| compound | space group | system | method | remark | surface energy γ [J m⁻²] |
|---|---|---|---|---|---|
| LaRuSi2 | P21/m | (010) surface, 8.2 Å film | rev-vdW-DF2 | doubtful: it includes the strain energy of another functional's geometry | 1.6 |
| HfSiTi(10-10) slab | P-62m, #189 | 6.0 Å thin film | PET-OMat-S (machine-learned potential) | - | 2.1 |
| Ag5Au(110) slab | P4/mmm, #123 | 4.1 Å thin film | TM | doubtful: it includes the strain energy of another functional's geometry | 1.3 |
| Ca2Mg3Y(110) slab | P4/mmm, #123 | 10.8 Å thin film | HISS | doubtful: it includes the strain energy of another functional's geometry | 0.7 |
| Fe4GaZn(100) slab | C2/m, #12 | 14.0 Å thin film | DFT-PBEsol | - | 2.7 |
| ScCo2BSi | I4mm | (100) surface, 5.4 Å film | DFT (r2SCAN) | - | 2.7 |
| BaCaCuO3(100) slab | C2/m, #12 | 12.4 Å thin film | r2SCAN+D3(BJ)-ATM | - | 0.7 |
| Fe4Pd4Rh(110) slab | I4/mmm, #139 | 11.2 Å thin film | hybrid DFT (HSE06) | doubtful: it includes the strain energy of another functional's geometry | 1.7 |
| Nb4RhTa3(110) slab | P4/mmm, #123 | 4.6 Å thin film | PET-OMat-S (machine-learned potential) | - | 2.1 |
| D019 Fe3Ga(10-10) slab | - | 8.8 Å thin film | GAM | doubtful: it includes the strain energy of another functional's geometry | 2.0 |
| CdS3Se2Zn4(100) slab | I-4m2, #119 | 5.9 Å thin film | PET-OMat-S (machine-learned potential) | - | 0.4 |
| Hf4PSi(101) slab | P4/mcc, #124 | 4.0 Å thin film | DFT-PBEsol | - | 2.2 |
| Ca2MgS3(11-20) slab | P-3m1, #164 | 9.7 Å thin film | HISS | doubtful: it includes the strain energy of another functional's geometry | 1.0 |
| As2AuCs3K2(11-20) slab | R-3m, #166 | 8.9 Å thin film | PET-MAD-S 1.6 (machine-learned potential) | - | 0.4 |
| Mg2Rh2Si(100) slab | P4/mbm, #127 | 12.1 Å thin film | DFT (LDA) | doubtful: it includes the strain energy of another functional's geometry | 2.1 |
| Ru4VZr5(101) slab | P4/mmm, #123 | 12.7 Å thin film | DFT-PBEsol | doubtful | 2.7 |